Simulation summary

Calculations on NbPd6Ag5 (Cmmm) with DFT-r2SCAN yield a plasma frequency of 4.05 eV, a rms Fermi velocity of 5.80 ×10⁵ m/s, a resistivity times mean free path of 19.1 ×10⁻¹⁶ Ω m², a lowest plasma frequency of 3.40 eV, a highest plasma frequency of 4.51 eV and a resistivity times mean free path along best axis of 16.3 ×10⁻¹⁶ Ω m².
With DFT-r2SCAN, we obtain for ordered Mg₁.₅Zn₃.₅Au₂ (No. 12) a plasma frequency of 6.08 eV, a rms Fermi velocity of 10.1 ×10⁵ m/s, a resistivity times mean free path of 14.0 ×10⁻¹⁶ Ω m², a lowest plasma frequency of 5.17 eV, a highest plasma frequency of 6.76 eV and a resistivity times mean free path along best axis of 11.5 ×10⁻¹⁶ Ω m².
Calculations on DyCo₁₂B₆ (dysprosium cobalt boride) (No. 166) with DFT-r2SCAN yield a plasma frequency of 2.76 eV, a rms Fermi velocity of 2.20 ×10⁵ m/s, a resistivity times mean free path of 16.9 ×10⁻¹⁶ Ω m², a lowest plasma frequency of 2.45 eV, a highest plasma frequency of 2.91 eV and a resistivity times mean free path along best axis of 16.8 ×10⁻¹⁶ Ω m².
Calculations on the In-Bi compound InBi (No. 186) with r²SCAN+rVV10 yield a plasma frequency of 0.43 eV, a rms Fermi velocity of 3.51 ×10⁵ m/s, a lowest plasma frequency of 0.22 eV, a highest plasma frequency of 0.50 eV and a resistivity times mean free path along best axis of 891 ×10⁻¹⁶ Ω m².
Calculations on La₉Sn₃N₂ (lanthanum tin nitride) (No. 164) with DFT-r2SCAN yield a plasma frequency of 2.57 eV, a rms Fermi velocity of 3.02 ×10⁵ m/s, a resistivity times mean free path of 24.3 ×10⁻¹⁶ Ω m², a lowest plasma frequency of 2.32 eV, a highest plasma frequency of 2.70 eV and a resistivity times mean free path along best axis of 22.1 ×10⁻¹⁶ Ω m².
Calculations on Ti₆Ir₅Ge (titanium iridium germanide) (No. 12) with DFT-r2SCAN yield a plasma frequency of 2.24 eV, a rms Fermi velocity of 2.51 ×10⁵ m/s, a resistivity times mean free path of 27.3 ×10⁻¹⁶ Ω m², a lowest plasma frequency of 1.78 eV, a highest plasma frequency of 2.48 eV and a resistivity times mean free path along best axis of 24.1 ×10⁻¹⁶ Ω m².
Calculations on La2ON (P-3m1) with DFT-r2SCAN yield a plasma frequency of 3.35 eV, a rms Fermi velocity of 4.13 ×10⁵ m/s, a resistivity times mean free path of 18.4 ×10⁻¹⁶ Ω m², a lowest plasma frequency of 2.74 eV, a highest plasma frequency of 4.33 eV and a resistivity times mean free path along best axis of 10.7 ×10⁻¹⁶ Ω m².
With DFT-r2SCAN, we obtain for BaNiZn (Pnma) a plasma frequency of 2.39 eV, a rms Fermi velocity of 4.00 ×10⁵ m/s, a resistivity times mean free path of 36.9 ×10⁻¹⁶ Ω m², a lowest plasma frequency of 1.82 eV, a highest plasma frequency of 3.02 eV and a resistivity times mean free path along best axis of 26.6 ×10⁻¹⁶ Ω m².
With r²SCAN+rVV10, we obtain for BaEuZnS3 (Cmcm) a plasma frequency of 0.64 eV, a rms Fermi velocity of 1.42 ×10⁵ m/s, a resistivity times mean free path of 249 ×10⁻¹⁶ Ω m², a lowest plasma frequency of 0.33 eV, a highest plasma frequency of 0.91 eV and a resistivity times mean free path along best axis of 116 ×10⁻¹⁶ Ω m².
With DFT-r2SCAN, we obtain for the Ni-Ru-Ir-Al compound Ni₂RuIrAl₄ (No. 166) a plasma frequency of 5.39 eV, a rms Fermi velocity of 5.56 ×10⁵ m/s, a resistivity times mean free path of 11.0 ×10⁻¹⁶ Ω m², a lowest plasma frequency of 5.17 eV, a highest plasma frequency of 5.50 eV and a resistivity times mean free path along best axis of 10.6 ×10⁻¹⁶ Ω m².
With DFT-r2SCAN, we obtain for the Co-Ir compound Co₇Ir₃ (No. 38) a plasma frequency of 4.73 eV, a rms Fermi velocity of 3.36 ×10⁵ m/s, a resistivity times mean free path of 8.34 ×10⁻¹⁶ Ω m², a lowest plasma frequency of 4.16 eV, a highest plasma frequency of 5.07 eV and a resistivity times mean free path along best axis of 7.46 ×10⁻¹⁶ Ω m².
With DFT-r2SCAN, we obtain for Mn₂GaC (manganese gallium carbide) (No. 166) a plasma frequency of 2.49 eV, a rms Fermi velocity of 3.19 ×10⁵ m/s, a resistivity times mean free path of 28.5 ×10⁻¹⁶ Ω m², a lowest plasma frequency of 1.78 eV, a highest plasma frequency of 2.77 eV and a resistivity times mean free path along best axis of 25.5 ×10⁻¹⁶ Ω m².